| crystal | case | theory | remark | result |
|---|---|---|---|---|
| (-111) surface of β-ZrF4 | ligand transfer F* + SOCl2 → Cl* + SOFCl, which hands Cl to a top Zr atom (originally bonded to 6 F), 1.80 nm² cell | transition-state theory on RPBE//r2SCAN+rVV10 | r2SCAN+rVV10 missed its lab check on barriers; the barrier may be largely the molecule's release from another site | log10 of the rate of crossing the barrier in s⁻¹ (from the gas at 1 Torr, per free site, 150 °C) -19.3; log10 of the rate of crossing the barrier in s⁻¹ (from the gas at 1 Torr, per free site, 250 °C) -15.6; log10 of the rate of crossing the barrier in s⁻¹ (from the gas at 1 Torr, per free site, 350 °C) -13.1 |
| amorphous SiO2 with 4.1 F per nm² | etch step (*O)2SiF2 + Cl2(g) → (*O)SiClF2 + *OCl (Cl2 breaking the Si-O back bond), at a site where one Si atom starts bonded to F at 1.56, F at 1.58, O at 1.60, O at 1.61 Å, 1.45 nm² cell | transition-state theory on RPBE//r2SCAN+rVV10 | r2SCAN+rVV10 missed its lab check on barriers; a lower path may exist; one patch of a glass that a learned potential made; one site of one small amorphous model; the surface is metastable, as it has a lower form | log10 of the rate of crossing the barrier in s⁻¹ (from the gas at 1 Torr, per free site, 25 °C) -43.1; log10 of the rate of crossing the barrier in s⁻¹ (from the gas at 1 Torr, per free site, 250 °C) -23.5; log10 of the rate of crossing the barrier in s⁻¹ (from the gas at 1 Torr, per free site, 600 °C) -13.0 |
| (2×1)-reconstructed Ge(100) with SH/H-capped dimers (one of each per dimer), every SH on the same side of the row | etch step (*Ge)2(*GeH)Ge(SH) + H2O(g) → (*Ge)(*GeH)Ge(OH)(SH) + *GeH (H2O breaking the Ge-Ge back bond), at a site where one Ge atom starts bonded to S at 2.26, Ge at 2.45, Ge at 2.46, Ge at 2.50 Å, 1.28 nm² cell | transition-state theory on RPBE//r2SCAN+rVV10 | r2SCAN+rVV10 missed its lab check on barriers | log10 of the rate of crossing the barrier in s⁻¹ (from the gas at 1 Torr, per free site, 25 °C) -26.9; log10 of the rate of crossing the barrier in s⁻¹ (from the gas at 1 Torr, per free site, 250 °C) -14.6; log10 of the rate of crossing the barrier in s⁻¹ (from the gas at 1 Torr, per free site, 600 °C) -7.9 |
| Si(001)-(2×1) with all other surface sites capped by H | reaction GeH3Cl(g) → GeH3* + Cl* (dissociative adsorption) at neighbouring atoms of two dimers in one row (bare Si and bare Si), 2.36 nm² cell | transition-state theory on HSE06-D3(BJ)//r2SCAN+rVV10 | r2SCAN+rVV10 missed its lab check on barriers | log10 of the rate of crossing the barrier in s⁻¹ (from the gas at 1 Torr, per free site, 600 °C) 4.3; log10 of the rate of crossing the barrier in s⁻¹ (from the gas at 1 Torr, per free site, 800 °C) 4.0; log10 of the rate of crossing the barrier in s⁻¹ (from the gas at 1 Torr, per free site, 1000 °C) 3.8; log10 of the rate constant of crossing the barrier in s⁻¹ (from the adsorbed state, 400 °C) 11.5; log10 of the rate constant of crossing the barrier in s⁻¹ (from the adsorbed state, 600 °C) 11.7; log10 of the rate constant of crossing the barrier in s⁻¹ (from the adsorbed state, 800 °C) 11.9 |
| monoclinic ZrO2(-111) ALD starting surface with 4.5 bridging hydroxyls (OH) per nm² | reaction O-Zr(C5H5)(NMe2)2* + O3 → O-Zr(C5H5)(NMe2)(NMeCH2-OOOH)* (oxidant's insertion; following O-H* + ZrCp(NMe2)3 → O-Zr(C5H5)(NMe2)2* + HNMe2; the grafted Zr is bonded to two O of the surface), 1.33 nm² cell | transition-state theory on HSE06-D3(BJ)//r2SCAN+rVV10 | not checked against measurements; a barrierless path may exist; a lower path may exist; a spin crossing wasn't calculated; one determinant describes ozone poorly; other bonds change too | log10 of the rate of crossing the barrier in s⁻¹ (from the gas at 1 Torr, per free site, 200 °C) 1.2; log10 of the rate of crossing the barrier in s⁻¹ (from the gas at 1 Torr, per free site, 300 °C) 1.2; log10 of the rate of crossing the barrier in s⁻¹ (from the gas at 1 Torr, per free site, 400 °C) 1.3 |
| clean InAs (111)B substrate with the (2×2) surface structure | reaction HCl(g) → Cl* + H* (dissociative adsorption) at two atoms of one trimer (bare As and bare As), 1.92 nm² cell | transition-state theory on ωB97M-V//r2SCAN+rVV10 | r2SCAN+rVV10 missed its lab check on barriers; a lower path may exist | log10 of the rate of crossing the barrier in s⁻¹ (from the gas at 1 Torr, per free site, 400 °C) -6.1; log10 of the rate of crossing the barrier in s⁻¹ (from the gas at 1 Torr, per free site, 550 °C) -4.4; log10 of the rate of crossing the barrier in s⁻¹ (from the gas at 1 Torr, per free site, 700 °C) -3.1; log10 of the rate constant of crossing the barrier in s⁻¹ (from the adsorbed state, 400 °C) 1.3; log10 of the rate constant of crossing the barrier in s⁻¹ (from the adsorbed state, 550 °C) 3.3 |
| GaN(10-10), with one NH2 on each top Ga and one H on each top N | reaction N-Ga(NMe2)2* + NH3 → N-Ga(NH2)(NMe2)* + HNMe2 (co-reactant's ligand exchange; following N-H* + Ga(NMe2)3 → N-Ga(NMe2)2* + HNMe2; the grafted Ga is bonded to one NH and one NH2 of the surface), 0.99 nm² cell | transition-state theory on RPBE//r2SCAN+rVV10 | r2SCAN+rVV10 missed its lab check on barriers; a higher saddle may lie on the way | log10 of the rate of crossing the barrier in s⁻¹ (from the gas at 1 Torr, per free site, 100 °C) -3.2; log10 of the rate of crossing the barrier in s⁻¹ (from the gas at 1 Torr, per free site, 200 °C) -2.1; log10 of the rate of crossing the barrier in s⁻¹ (from the gas at 1 Torr, per free site, 300 °C) -1.3; log10 of the rate of crossing the barrier in s⁻¹ (from the gas at 1 Torr, per free site, 400 °C) -0.8 |
| adsorbate-free InP(001)-2×4 with mixed dimers | reaction Bi(CH3)3(g) → Bi(CH3)2* + CH3* (dissociative adsorption; Bi(CH3)2 goes to the In atom and CH3 to the P atom) at the two atoms of one dimer (bare In and bare P), 2.77 nm² cell | transition-state theory on RPBE//r2SCAN+rVV10 | r2SCAN+rVV10 missed its lab check on barriers | log10 of the rate of crossing the barrier in s⁻¹ (from the gas at 1 Torr, per free site, 400 °C) -13.6; log10 of the rate of crossing the barrier in s⁻¹ (from the gas at 1 Torr, per free site, 550 °C) -10.8; log10 of the rate of crossing the barrier in s⁻¹ (from the gas at 1 Torr, per free site, 700 °C) -8.8 |
| unpassivated clean InN(10-10) surface | reaction NH2N(CH3)2(g) → NH2* + N(CH3)2* (dissociative adsorption; NH2 goes to the In atom and N(CH3)2 to the N atom) at two bonded surface atoms (bare In and bare N), 1.61 nm² cell | transition-state theory on RPBE//r2SCAN+rVV10 | r2SCAN+rVV10 missed its lab check on barriers; a carrier lies partly on the slab's underside; a higher saddle may lie on the way | log10 of the rate of crossing the barrier in s⁻¹ (from the gas at 1 Torr, per free site, 400 °C) -11.8; log10 of the rate of crossing the barrier in s⁻¹ (from the gas at 1 Torr, per free site, 550 °C) -9.6; log10 of the rate of crossing the barrier in s⁻¹ (from the gas at 1 Torr, per free site, 700 °C) -8.0; log10 of the rate constant of crossing the barrier in s⁻¹ (from the adsorbed state, 400 °C) -4.6; log10 of the rate constant of crossing the barrier in s⁻¹ (from the adsorbed state, 550 °C) -1.4; log10 of the rate constant of crossing the barrier in s⁻¹ (from the adsorbed state, 700 °C) 0.9 |
| β-Si3N4(0001) with F and NH coverages of 6.0 and 6.0 nm⁻², respectively | ligand transfer F* + SiCl3(CH3) → Cl* + SiFCl2(CH3), which hands Cl to a top Si atom (originally bonded to 3 N and 1 F), 1.50 nm² cell | transition-state theory on r2SCAN+rVV10 | this method missed its lab check on barriers | log10 of the rate of crossing the barrier in s⁻¹ (from the gas at 1 Torr, per free site, 150 °C) -23.4; log10 of the rate of crossing the barrier in s⁻¹ (from the gas at 1 Torr, per free site, 250 °C) -18.9; log10 of the rate of crossing the barrier in s⁻¹ (from the gas at 1 Torr, per free site, 350 °C) -15.8; log10 of the rate constant of crossing the barrier in s⁻¹ (from the adsorbed state, 150 °C) -16.3; log10 of the rate constant of crossing the barrier in s⁻¹ (from the adsorbed state, 250 °C) -11.0; log10 of the rate constant of crossing the barrier in s⁻¹ (from the adsorbed state, 350 °C) -7.4 |
| otherwise adsorbate-free AlN(10-10) surface | reaction H2O(g) + Cl* → OH* + HCl(g) (exchange with a surface group; the molecule's H atom bonds to the surface group's Cl atom, and the rest of the molecule stays on the surface) at a surface Al atom, a neighbouring N bears H, 1.23 nm² cell | transition-state theory on rev-vdW-DF2//r2SCAN+rVV10 | not checked against measurements; a barrierless path may exist; the products lie above the transition state; the saddle may be that of another motion | log10 of the rate of crossing the barrier in s⁻¹ (from the gas at 1 Torr, per free site, 1100 °C) 2.1; log10 of the rate of crossing the barrier in s⁻¹ (from the gas at 1 Torr, per free site, 1350 °C) 2.4; log10 of the rate of crossing the barrier in s⁻¹ (from the gas at 1 Torr, per free site, 1600 °C) 2.6 |
| bare monoclinic WO3(001) | etch step COF2(g) → COF (on 1 O) + F (on 1 W) (COF2 breaking its C-F bond), 1.08 nm² cell | transition-state theory on rev-vdW-DF2//r2SCAN+rVV10 | not checked against measurements | log10 of the rate of crossing the barrier in s⁻¹ (from the gas at 1 Torr, per free site, 25 °C) -6.9; log10 of the rate of crossing the barrier in s⁻¹ (from the gas at 1 Torr, per free site, 250 °C) -3.8; log10 of the rate of crossing the barrier in s⁻¹ (from the gas at 1 Torr, per free site, 600 °C) -2.0; log10 of the rate constant of crossing the barrier in s⁻¹ (from the adsorbed state, 25 °C) -3.9; log10 of the rate constant of crossing the barrier in s⁻¹ (from the adsorbed state, 250 °C) 2.8; log10 of the rate constant of crossing the barrier in s⁻¹ (from the adsorbed state, 600 °C) 6.4 |
| Si0.5Ge0.5(100)-(2×1):H (one H per dimer atom) | etch step (*Ge)2(*SiH)Ge• + NF3(g) → (*Ge)2(*SiH)GeF + NF2(g) (the dangling bond taking F from NF3), 1.22 nm² cell | transition-state theory on r2SCAN+rVV10 | this method missed its lab check on barriers; one random arrangement of the alloy; semilocal DFT tends to lower or remove radicals' barriers | log10 of the rate of crossing the barrier in s⁻¹ (from the gas at 1 Torr, per free site, 25 °C) 2.7; log10 of the rate of crossing the barrier in s⁻¹ (from the gas at 1 Torr, per free site, 250 °C) 3.0; log10 of the rate of crossing the barrier in s⁻¹ (from the gas at 1 Torr, per free site, 600 °C) 3.3; log10 of the rate constant of crossing the barrier in s⁻¹ (from the adsorbed state, 25 °C) 10.7; log10 of the rate constant of crossing the barrier in s⁻¹ (from the adsorbed state, 250 °C) 11.7 |
| pristine α-MoO3(010) | ligand transfer O* + POCl3 → O-POCl2* + Cl*, which hands Cl to a top Mo atom (originally bonded to 6 O), 1.29 nm² cell | transition-state theory on ωB97M-V//r2SCAN+rVV10 | not checked against measurements; the slab may be too thin | log10 of the rate of crossing the barrier in s⁻¹ (from the gas at 1 Torr, per free site, 150 °C) -23.3; log10 of the rate of crossing the barrier in s⁻¹ (from the gas at 1 Torr, per free site, 250 °C) -18.8; log10 of the rate of crossing the barrier in s⁻¹ (from the gas at 1 Torr, per free site, 350 °C) -15.7; log10 of the rate constant of crossing the barrier in s⁻¹ (from the adsorbed state, 150 °C) -17.5; log10 of the rate constant of crossing the barrier in s⁻¹ (from the adsorbed state, 250 °C) -11.9; log10 of the rate constant of crossing the barrier in s⁻¹ (from the adsorbed state, 350 °C) -8.1 |
| InF3(01-12) | ligand transfer F* + SiCl4 → Cl* + SiFCl3, which hands Cl to a top In atom (originally bonded to 6 F; already with 2 Cl in place of as many F), 1.17 nm² cell | transition-state theory on RPBE//r2SCAN+rVV10 | r2SCAN+rVV10 missed its lab check on barriers; a higher saddle may lie on the way; the saddle covers only a later part of the step | log10 of the rate of crossing the barrier in s⁻¹ (from the gas at 1 Torr, per free site, 150 °C) -25.6; log10 of the rate of crossing the barrier in s⁻¹ (from the gas at 1 Torr, per free site, 250 °C) -20.4; log10 of the rate of crossing the barrier in s⁻¹ (from the gas at 1 Torr, per free site, 350 °C) -16.9 |
| α-AlF3(01-12) with one extra AlF3 formula unit | ligand transfer F* + Zn(CH3)2 → CH3* + ZnF(CH3), which hands CH3 to the added Al atom (originally bonded to 5 F), 1.92 nm² cell | transition-state theory on r2SCAN+rVV10 | this method missed its lab check on barriers; the products lie above the transition state | log10 of the rate of crossing the barrier in s⁻¹ (from the gas at 1 Torr, per free site, 150 °C) -3.6; log10 of the rate of crossing the barrier in s⁻¹ (from the gas at 1 Torr, per free site, 250 °C) -2.5; log10 of the rate of crossing the barrier in s⁻¹ (from the gas at 1 Torr, per free site, 350 °C) -1.8; log10 of the rate constant of crossing the barrier in s⁻¹ (from the adsorbed state, 150 °C) -3.2; log10 of the rate constant of crossing the barrier in s⁻¹ (from the adsorbed state, 250 °C) 0.1; log10 of the rate constant of crossing the barrier in s⁻¹ (from the adsorbed state, 350 °C) 2.3 |